Calculated properties

BSe [P63mc]
functional: r2SCAN+rVV10
energy above competing phases: -97 meV/atom

hexagonal Ba-Th-Cu compound BaTh2Cu6 [P6/mmm]
functional: r2SCAN
energy above competing phases: 19 meV/atom

rhombohedral potassium silver platinum chloride (KAgPtCl6) [R3]
functional: r2SCAN+rVV10
energy above competing phases: 35 meV/atom

BaSrP2O7 [Cmc21]
functional: r2SCAN+rVV10
energy above competing phases: 27 meV/atom

monoclinic W3ReSiAs5 [Cm]
functional: r2SCAN
energy above competing phases: 22 meV/atom
states at Fermi level: 0.28 per eV per atom

hexagonal yttrium cobalt iodide (Y2Co2I) [P-6m2]
functional: r2SCAN
energy above competing phases: -25 meV/atom
states at Fermi level: 0.37 per eV per atom

orthorhombic indium aluminum sulfide (InAlS3) [Pnnm]
functional: r2SCAN+rVV10
energy above competing phases: 4 meV/atom

trigonal ScHf2As3Se6 [P-31m]
functional: r2SCAN
energy above competing phases: 40 meV/atom
states at Fermi level: 0.19 per eV per atom

trigonal InTiAsO6 [P312]
functional: r2SCAN
energy above competing phases: 34 meV/atom

Ba3ZrO5 [P4/mmm]
functional: r2SCAN
energy above competing phases: 15 meV/atom

Ti3Rh9Pt6H2 [C2]
functional: r2SCAN
energy above competing phases: 25 meV/atom
states at Fermi level: 0.73 per eV per atom

MgTiW3N6 [P-31m]
functional: r2SCAN
energy above competing phases: -29 meV/atom
states at Fermi level: 0.13 per eV per atom

tetragonal barium osmium boride (BaOs2B2) [I4/mmm]
functional: r2SCAN
energy above competing phases: -23 meV/atom
states at Fermi level: 0.72 per eV per atom

monoclinic thallium bismuth chloride (TlBiCl6) [C2/m]
functional: optB86b-vdW
energy above competing phases: 24 meV/atom

monoclinic Li2TeO4 [C2/c]
functional: r2SCAN
energy above competing phases: 8 meV/atom

monoclinic niobium nickel silicide (Nb3NiSi3) [C2/m]
functional: r2SCAN
energy above competing phases: 34 meV/atom
states at Fermi level: 0.26 per eV per atom

orthorhombic LiCu3SiS4 [Pnma]
functional: r2SCAN+rVV10
energy above competing phases: 47 meV/atom

NiPtGe [Pnma]
functional: r2SCAN
energy above competing phases: 30 meV/atom

tetragonal rhenium gallium silicide (Re10Ga11Si9) [P4]
functional: r2SCAN
energy above competing phases: 18 meV/atom
cohesive energy: 5.24 eV/atom

orthorhombic lanthanum copper gallium silicide (La2CuGaSi) [Cmcm]
functional: r2SCAN
energy above competing phases: 18 meV/atom
states at Fermi level: 0.54 per eV per atom

tetragonal radium barium zirconium oxide (Ra2BaZrO5) [P4/mmm]
functional: r2SCAN
energy above competing phases: 15 meV/atom

orthorhombic Li3SiBO5 [Pna2_1]
functional: r2SCAN
energy above competing phases: 31 meV/atom

hexagonal lanthanum cadmium phosphide (LaCd3P3) [P6_3/mmc]
functional: r2SCAN+rVV10
energy above competing phases: -52 meV/atom

Ba2CuAs [R-3m]
functional: r2SCAN
energy above competing phases: 222 meV/atom

monoclinic lithium bismuth oxide (LiBiO3) [C2/m]
functional: r2SCAN+rVV10
energy above competing phases: 37 meV/atom

hexagonal lithium bismuth sulfide (Li3BiS4) [P6_3/mmc]
functional: r2SCAN+rVV10
energy above competing phases: 27 meV/atom

orthorhombic Li3MgAlTe2Se2 [Pnma]
functional: r2SCAN+rVV10
energy above competing phases: 47 meV/atom

tetragonal rhenium ruthenium silicide (ReRu3Si2) [P4/mmm]
functional: r2SCAN
energy above competing phases: 32 meV/atom
states at Fermi level: 0.35 per eV per atom